Computed values

MgRuSi (space group Fmmm) | DFT-r2SCAN | 400–700 nm absorption cross section per volume of a sphere in water in the small-particle limit 11 μm²/μm³ | 700–1350 nm absorption cross section per volume of a sphere in water in the small-particle limit 8.5 μm²/μm³
BiAgNa₂Br₆ (space group R3) | r²SCAN+rVV10 | energy above hull (E_hull) 15 meV per atom | E_coh per atom 2.81 eV/atom | mass per unit volume 4.69 g cm⁻³ | energy of formation including the spin-orbit interaction -1.083 eV/atom
CoTi₂B₂ (space group Cmmm) | DFT-r2SCAN | unscreened Drude plasma energy 3.80 eV | minimum unscreened ħω_p over polarizations 2.71 eV | lowest volume plasmon energy Ep 21.01 eV | solar energy absorption of an opaque layer 47 % | light transmittance τv of a 10 nm layer 21 % | hyperbolic bandwidth 0.00 eV
Tl₃Gd (space group Pm3̄m) | DFT-r2SCAN | minimum gadolinium–thallium bond distance d_min 3.36 Å
AuCuZr₂ (space group Pmma) | DFT-r2SCAN | ρλ product along the least favorable axis 16.8 ×10⁻¹⁶ Ω m²
GaFe₂Sr₃O₉ (space group P3̄m1) | r²SCAN+U | average Bader volume per Sr atom 15.0 Å³ | average Bader volume per Fe atom 6.5 Å³ | average Bader volume per Ga atom 6.6 Å³ | average Bader volume per O atom 11.8 Å³
BiNdNa₂Te₄ (space group P2/m) | r²SCAN+rVV10 | electron DOS effective mass 0.45 m_0 | effective density of states in the conduction band at room temperature 7.7e+18 cm^-3 | energy difference between the first and second conduction bands 0.45 eV | hole effective mass mh* 0.60 m_0 | density-of-states mass md* for holes 0.99 m_0 | 300 K effective density of valence-band states NV 2.5e+19 cm^-3
NpThK₂O₆ (space group Fm3̄m) | DFT-r2SCAN | magnitude of ms(Np) with SOC 0.96 μB
SrZnOS (strontium zinc oxysulfide) (space group P2₁2₁2₁) | DFT-r2SCAN | hole effective mass along the a axis 1.5 m_0 | effective mass of holes in the c direction 1.7 m_0 | effective hole mass parallel to b 2.3 m_0
MoRh2Pt6 (space group P42/mnm) | DFT-r2SCAN | Fermi-level density of states g(EF) in the presence of SOC 1.03 per eV per atom
La₄SbSe₂S (space group Imma), 121Sb Mössbauer parameters | r²SCAN+rVV10 | Sb Mössbauer shift δ (w.r.t. InSb) 1.18 mm/s | Mössbauer quadrupole coupling of antimony 0.28 mm/s
Mg3NiPt2In3 (space group P-62m) | DFT-r2SCAN | formation energy -0.52 eV/atom
Ca3ZnMnO6 (space group R-3c) | r²SCAN+U | bulk elastic modulus 136 GPa
FeSr₂Ge₂O₇ (space group P2₁2₁2) | r²SCAN+U | formation energy -2.42 eV/atom
CuHf₂P (space group P2₁/m) | DFT-r2SCAN | Hf 5d electron count per atom (filled states) 3.2 | occupied Hf 5d band center relative to the Fermi level -2.33 eV | Cu 3d electron count per atom (filled states) 9.6 | occupied Cu 3d band center relative to the Fermi level -3.96 eV | P 3p electron count per atom (filled states) 3.8 | occupied P 3p band center relative to the Fermi level -4.63 eV
Sn₂Mg₂CaSr (space group P3m1) | DFT-r2SCAN | interband ε2 at 0.5 eV 0.68 | interband ε2 at 0.75 eV 0.41 | interband ε2 at 1 eV 0.78 | interband ε2 at 1.25 eV 6.4 | interband ε2 at 1.5 eV 11 | interband ε2 at 2 eV 39
Ru₆V₅Mg (space group Immm) | DFT-r2SCAN | net magnetization 0.15 T | P(EF) 62 %
LiAgAl2Te4 (space group I-4) | r²SCAN+rVV10 shifted to the HSE06 gap | direct absorption edge (α = 1 μm⁻¹) 2.90 eV | calculated absorption edge offset above Eg 0.11 eV | direct absorption edge (α = 10 μm⁻¹) 3.37 eV | optical absorption coefficient for vertical transitions at a wavelength of 589 nm 0.00 per μm | η_max of an ideal 0.5 μm thick solar cell (direct transitions only) 6.0 %
MnK₂CsBr₅ (space group I4/mcm) | r²SCAN+U+rVV10 shifted to the HSE06 gap | refractive index perpendicular to the c axis at 589 nm 1.75 | c-axis refractive index at 589 nm 1.77
CoKCsCl₄ (space group P2₁/m) | r²SCAN+U+rVV10 | energy above hull (E_hull) 9 meV per atom | mass per unit volume 3.01 g cm⁻³
Sn₂Ni₃ (space group R3̄m) | DFT-r2SCAN | mean net atomic charge of Ni from Bader analysis -0.27 e | mean net atomic charge of Sn from Bader analysis 0.40 e
Co₂La₂Te (space group P6₃/mmc) | DFT-r2SCAN | 400–700 nm absorption cross section per volume of a sphere in water in the small-particle limit 13 μm²/μm³ | 700–1350 nm absorption cross section per volume of a sphere in water in the small-particle limit 4.4 μm²/μm³
PtAs (space group P3̄m1) | DFT-r2SCAN | Fermi-level density of states g(EF) in the presence of SOC 0.37 per eV per atom
GaYSrS₄ (space group P2₁/m) | DFT-HSE06 | calculated Eg (direct) 2.79 eV | calculated energy gap including spin-orbit interaction 2.59 eV